Calculated properties

NaLiBa₂P₂ [P6̄2m, No. 189] by PBEsol (remark: doubtful: it includes the strain energy of another functional's geometry) -> energy of formation -0.84 eV/atom
CrMoC₂ [R3̄m, No. 166], at a pressure of 9 GPa by PBE -> net moment 0.40 μB/atom
Fe2Co2Pd [I4mm], +2.25% biaxial strain in the (100) plane by LDA (remark: doubtful) -> density of states within about 0.2 eV of the Fermi level 0.867 states/eV per atom, spin polarisation near the Fermi level -37.29 %
cubic CsI, (110) plane strained biaxially by -3.6% by PBE -> energy relative to the unstrained cell 9.211 meV/atom, mean in-plane stress, positive in tension -0.881 GPa
In3P2As [Imm2] by r²SCAN -> longitudinal speed of sound in a polycrystal 4.641 km/s, transverse speed of sound in a polycrystal 2.558 km/s, elastic Debye temperature 284.3 K
ordered Mg₀.₂₅Zn₀.₇₅O [P3m1, No. 156], under uniaxial strain of -3% in the [0001] direction by PBEsol (remark: doubtful) -> mean electronic relative permittivity 4.410, long-wavelength refractive index (mean over directions) 2.100
Cd3STe2 [Cm], at 0.5 GPa by optB88-vdW -> volume 32.4 Å³/atom
WTi3Si2Ta2 [Pm] by LDA (remark: doubtful: it includes the strain energy of another functional's geometry) -> energy of formation -0.23 eV/atom
orthorhombic ZnGeN2 [Pna21], -1.5% biaxial strain in the (001) plane by PBE -> hole mass (harmonic mean over directions) 0.486 m_e
Mo₃ReS₈ [P6̄m2, No. 187] by GFN1-xTB (tight binding) (remark: doubtful: it relaxed to a cell whose proportions differ from the given one's by over 8%) -> density of states within about 0.4 eV of the Fermi level 0.209 states/eV per atom
MoSi2-type Au₂Al [I4/mmm, No. 139] by LDA -> density of states within about 0.2 eV of the Fermi level 0.234 states/eV per atom, mean Fermi velocity 11.63 10⁵ m/s
LiPt6Mg [P4/mmm] by PBEsol -> calculated band gap 0.00 eV
TiCr₂Ge₆ [C222, No. 21], (001) plane strained biaxially by -1.5% by PBEsol -> calculated band gap 0.00 eV
Ba2La2MnO6 [I4/mmm] by rSCAN -> net moment 0.40 μB/atom
GeSSe, isolated sheet, in the SnSSe lattice by r²SCAN -> calculated band gap 0.78 eV
MgInAlO₄ [R3m, No. 160] by PBE -> static permittivity 9.2